First-principles data

Formula; Space group; System; Method; Remark; Result
BaLuO6Br; P312; at 9 GPa; r2SCAN+D3(BJ)-ATM; -; cell volume per atom 14 Å³/atom
B20 RuGe; P213; +1% uniaxial strain along [111]; PBEsol; without LO-TO splitting; highest phonon wavenumber at q = 0 (without LO–TO splitting) 300 cm-1
MgPt6Pd; Fm-3m; -; EAM (force field); -; "longitudinal sound velocity v_l (polycrystalline) 4.344 km/s; polycrystalline transverse sound velocity 1.840 km/s; Debye temperature from elastic wave velocities 249.8 K"
La4Ti2MgZnN2; I4/mmm; -; MACE-MPA-0 (machine-learned potential); without LO-TO splitting; highest phonon wavenumber at q = 0 (without LO–TO splitting) 632 cm-1
MgSn2HgSe4; P2/m; -; PBEsol; without LO-TO splitting; highest phonon wavenumber at q = 0 (without LO–TO splitting) 208 cm-1
Zr2CSb; P63/mmc; -; MACE-MPA-0 (machine-learned potential); -; minimum optical phonon frequency ω_min at the Γ point (imaginary modes negative) 73.58 cm-1
KAg2PTe4; I-42m; -; PBEsol; -; cell volume per atom 31 Å³/atom
K2MgZn2Se4; C2/m; -; PBEsol; -; electron effective mass 0.19 m0
MgCd2HgTe4; P-42m; -; HSE06; -; formation enthalpy -0.6 eV atom⁻¹
gamma-H2CdO2; -; +3% biaxial strain in the (001) plane; revPBE0; -; computed smallest direct gap 4.377 eV
YGa2AlN4; Pm; -; PBEsol; -; computed E_g 1.3 eV
TaTiN2; Cmc2_1; -; PET-OMat-S (machine-learned potential); -; "Voigt–Reuss–Hill shear modulus 201.0 GPa; Hill-averaged Young's modulus 492.3 GPa; Poisson's ratio (Voigt–Reuss–Hill average) 0.224; longitudinal sound velocity v_l (polycrystalline) 7.413 km/s; polycrystalline transverse sound velocity 4.419 km/s; Debye temperature from elastic wave velocities 668.1 K"
TaW3Rh2; Cmmm; -; PBEsol; -; cell volume per atom 15 Å³/atom
trigonal elemental selenium; -; +1.5% biaxial strain in the (0001) plane; r2SCAN+rVV10; -; "energy relative to the unstrained structure 0.508 meV per atom; mean in-plane stress (negative in compression) 0.297 GPa"
Cd4HgSeTe4; I-4m2; -; HISS; -; B_0 46 GPa
BeCd3Se4; I-42m; -; r²SCAN; -; "density 5.421 g/cc; mean NN distance 2.407 angstrom; cell length a 5.896 angstrom; cell length c 11.67 angstrom; avg. 1NN shell distance (Se site) 2.260 angstrom"